First-principles data

PBEsol gives LiPt2 intermetallic in Fd-3m a resistivity ρ at 300 K of 14.9 μΩ cm.